DFT results

Formula & Space group & Case & Theory & Remark & Result \\
\hline
(100) RbKPtTe$_2$ surface & Imm2 & film thickness 4.0 Å & PBEsol & doubtful & E$_{vac}$ − E$_F$ 3.4 eV \\
BaCa2Mg & - & (110) film, about 12 Å thick (on the ordered crystal's own axes), with La for the outermost Ca & HSE06 & doubtful & N(E) within ~0.2 eV of E$_F$ 0.960 states/eV per atom \\
InGa$_3$Te$_2$Se$_2$ & P3m1 & neutral point defect Ga$_\text{Te}$ (site 1 of 4), 48-atom simulation cell & r²SCAN+D3(BJ) & - & average outward displacement of the defect's nearest neighbors -0.018 Å; max. displacement of host atoms 0.110 Å \\
Zn$_3$Si$_2$GeP$_6$ & C2 & - & PBEsol & - & compression modulus 90 GPa \\
Mg3ZrPt2 & Pmc21 & (110) surface, 7.4 Å film & HSE06 & doubtful: it includes the strain energy of another functional's geometry & surface energy 1.4 J/m² \\
Mg6TeSe5 & C2/m & - & PET-OMat-S (machine-learned potential) & - & ΔE$_f$ -1.1 eV per atom \\
ZrTa$_4$Nb$_3$N$_8$ & P3m1 & - & r2SCAN & - & lattice parameter a 2.980 Å; cell length c 22.41 Å \\
Sr$_2$Mg$_4$Sn$_3$Bi & P$\bar{4}$m2 & neutral point defect V$_\text{Mg}$ (site 2 of 3), supercell size: 30 atoms, reference: pure elements & r²SCAN+SOC & doubtful: it includes the strain energy of another functional's geometry & energy of formation 1.7 eV \\
Chevrel-phase YMo$_6$S$_8$ & R$\bar{3}$ & neutral point defect V$_\text{S}$ (next to 4 Mo), supercell size: 30 atoms, reference: pure elements & PBEsol & - & energy of formation 3.7 eV \\
HfV$_6$Ga$_6$ & Immm & - & PBEsol & - & N(E) within ~0.4 eV of E$_F$ 0.841 states/eV per atom \\
VRh$_3$Ga$_2$ & P4/mmm & - & SevenNet-l3i5 (machine-learned potential) & - & ΔE$_f$ -0.6 eV per atom \\
(010) MnP-type VS surface & - & film thickness 6.3 Å & HISS & doubtful: this k-mesh is coarse for a metal & E$_{vac}$ − E$_F$ 4.6 eV \\